a-HfO$_{2}$ with an OH site density of 6.7 sites/nm², reaction Hf(NMe2)4 → HfC8H24N4(H)* (in which the surface's O-H bond parts, with what it took from the surface in brackets; Hf(NMe2)4 = tetrakis(dimethylamido)hafnium) at a full inhibitor layer of 1,2-ethanedithiol (bound by ethanedithiol + OH* → C2H5S2* + H2O; 3.3 per nm²), less one molecule per cell,, A = 1.19 nm² per cell by HSE06-D3(BJ)//r²SCAN+rVV10 (remark: not checked against measurements; from a constrained structure, not a true saddle; one patch of a glass that a learned potential made) → transition-state energy referenced to the reactants at infinite separation -1.33 eV
W(110), with half a layer of O in threefold hollows (2×1), reaction [C2H6N]* + HfCl4 → Cl* + [C2H6N]HfCl3* at a full inhibitor layer of (dimethylamino)trimethylsilane (bound by SiMe3(NMe2) → SiC3H9* + C2H6N*; 1.2 per nm²), 1.70 nm² cell, gas at 10 Pa by transition-state theory on rev-vdW-DF2//r²SCAN+rVV10 (remark: not checked against measurements; a higher saddle may lie on the way; an unconfirmed saddle; other bonds change too; with estimated vibrations) → Arrhenius E$_{a}$ of the reaction from the adsorbed state at 250 °C 1.18 eV, log10(k/s⁻¹) from the adsorbed state at 250 °C 1.8, base-10 logarithm of the reverse rate coefficient in s⁻¹ at 250 °C 0.0, log10 of the gross forward rate per site in s⁻¹ at 250 °C, not corrected for the reverse reaction 1.0